Computed values

With SCAN+rVV10, we obtain for a neutral La vacancy (next to 3 Rh) in La8Rh3Co (R-3m) (24-atom cell) an electronic DOS in a window of about ±0.4 eV centered on the Fermi energy of 0.864 states/eV per atom.
With DFT (r2SCAN), we obtain for Ta substituting for Mo in Sn2Mo2S7Te (Cm) (1 in 6) an electronic DOS in a window of about ±0.4 eV centered on the Fermi energy of 0.365 states/eV per atom.